B2 CuY (110), t_film = 9.8 Å
functional: GGA-PBE
workfunction: 3.22 eV